First-principles data

[PBE+D3(BJ)] TiSnS₃Se [P3m1], neutral native tin interstitial, 24-site supercell, all Δμ = 0 relative to the elemental phases (remark: doubtful: the cells may differ in a second way, such as a distortion that only some of them made, so their differences needn't come from the stated change): formation energy E_f = 0.04 eV
[DFT (PBE)] anatase-type SnO₂ [I4₁/amd], oxygen-site phosphorus, 1 out of 20: calculated maximum bandgap in the neighbourhood of the Fermi energy = 0.492 eV, calculated energy gap between occupied and unoccupied states = 0.492 eV; vs measured: undoped SnO2 (rutile, P42/mnm): band gap 3.7 eV
[DFT (PBEsol)] ScBiGa2O6 [R3]: low-frequency dielectric constant = 26.4
[r2SCAN meta-GGA] NbSiAs [P4/nmm], (100) facet, 13.9 Å thick layer: electronic density of states near the Fermi level (within about 0.2 eV) = 0.332 states/eV per atom
[DFT (PBE)] PtNi₅ [Cmmm], (100) facet, 3.6 Å thick layer: calculated bandgap energy = 0.00 eV
[DFT (PBE)] RuSe2 [Pnnm], I substituting for Se, 6.25% I (remark: doubtful: the moment doesn't fit the electron count, so bands are partly filled on this k-mesh): total spin magnetic moment of the cell = 0.738 μB, highest spin magnetic moment among all atomic sites = 0.101 μB
[PET-OMAD-S+D3(BJ) (machine-learned potential)] ordered In₀.₅Ga₀.₅S [R3m], nanosheet, 2 layers thick: cleavage energy Ecl = 0.48 J m-2
[DFT (PBEsol)] B1 AlN, nitrogen-site oxygen, 1 out of 16: calculated maximum bandgap in the neighbourhood of the Fermi energy = 4.153 eV, calculated energy gap between occupied and unoccupied states = 0.000 eV; vs measured: undoped AlN (adamantine, P63mc): band gap 6.2 eV (300 K)
[HSE06@PBE] GaAs, (110) facet, 10.2 Å thick layer: calculated bandgap energy = 1.40 eV; vs measured: bulk GaAs (cubic, F-43m): band gap 1.42 eV (direct)
[DFT (PBEsol)] Y₂Sc₂InN₅ [I4/mmm]: compression modulus = 183 GPa
[DFT (PBEsol)] TaTi₄C₅ [R3̄m], carbon-site nitrogen (site 2 of 3), 6.67% N-doped: electronic density of states near the Fermi level (within about 0.4 eV) = 0.239 states/eV per atom
[DFT (PBE)] AlGa5As6 [Cm], (010) surface, 12.2 Å film: E_vac − E_CBM = 4.01 eV
[MACE-MPA-0 (machine-learned potential)] rutile IrO₂, neutral native oxygen interstitial, 24-atom supercell, O-rich conditions: formation energy E_f = 2.66 eV
[DFT (PBEsol)] BCT-ZnO, neutral vacancy on the oxygen sublattice, +3% biaxial strain in the (001) plane, 32-atom supercell: avg. 1NN radial relaxation around the defect (+ outward, − inward) = -0.147 Å, max. displacement of host atoms = 0.233 Å
[PBEsol0] Zr₃Si₃N₈ [R3]: calculated maximum bandgap in the neighbourhood of the Fermi energy = 4.343 eV, calculated energy gap between occupied and unoccupied states = 4.343 eV
[rev-vdW-DF2] ordered W₀.₅Mo₀.₅Te₂ [Pmma], neutral vacancy on the molybdenum sublattice, 24-site supercell, all Δμ = 0 relative to the elemental phases: formation energy E_f = 3.04 eV
[DFT (PBEsol)] BiS₂ [C2/m], (001) facet, 4.4 Å thick layer: surface formation energy = 0.16 J m-2
[DFT (PBEsol)] AlGa3N4 [Amm2]: orientationally averaged electronic relative permittivity εr,∞ = 5.518, polarization-averaged long-wavelength refractive index = 2.349
[DFT-LDA] FeTi₂S₄ [C2/m], (001) facet, 15.0 Å thick layer (remark: doubtful): surface formation energy = 1.89 J m-2
[AM05] Si4GeC3 [P-43m] (remark: doubtful: it includes the strain energy of another functional's geometry): mixing energy relative to SiC and SiGe in the F4̄3m structure = 394.9 meV atom⁻¹
[r2SCAN meta-GGA] Cu3Au-type PtCu₃, (111) facet, 8.6 Å thick layer: calculated bandgap energy = 0.00 eV; vs measured: bulk PtCu3 (ordered L1_2, Pm-3m): band gap 0 eV (metallic, no gap)
[DFT (PBEsol)] bcc Fe [Im-3m], (110) surface, 5.9 Å film: avg. NN distance rNN = 2.425 Å, slab thickness between the outermost nuclei = 3.998 Å, min. internuclear distance = 2.425 Å
[r2SCAN meta-GGA] Sn2GeSeTe2 [P3m1], (11-20) surface, 6.4 Å film: surface formation energy = 0.33 J m-2
[DFT (PBE)] cubic BAs, (110) facet, 6.8 Å thick layer: surface formation energy = 1.44 J m-2
[revPBE+D3(BJ)] BiSbTeSe₂, nanosheet (remark: doubtful): E_vac − E_CBM = 4.97 eV
[DFT (PBE)] PtPdSi [I4̄m2], (100) facet, 10.2 Å thick layer (remark: doubtful): electronic density of states near the Fermi level (within about 0.2 eV) = 0.366 states/eV per atom
[MACE-MPA-0+D3(BJ) (machine-learned potential)] Zn₆S₅Se [P3m1], zinc-site gallium (site 4 of 6), 1 out of 18: substitution energy E_sub = 0.49 eV
[DFT (PBEsol)] IrPtSi2 [P21/m]: electronic density of states near the Fermi level (within about 0.4 eV) = 0.158 states/eV per atom
[WC] Cu5Ag3 [I4/mmm]: enthalpy of formation = 0.13 eV/atom
[GFN1-xTB (tight binding)] wurtzite BN: calculated bandgap energy = 9.66 eV; vs measured: BN (h-BN, P63/mmc): band gap 6.1 eV
[r2SCAN meta-GGA] MgZnW₂O₈ [P2], neutral vacancy on the tungsten sublattice (site 1 of 2), 24-atom supercell: calculated maximum bandgap in the neighbourhood of the Fermi energy = 1.410 eV, calculated energy gap between occupied and unoccupied states = 0.078 eV
[HSE06@PBE] MgSnSSe [R3m], (112̄0) facet, 5.9 Å thick layer: ionisation energy = 5.22 eV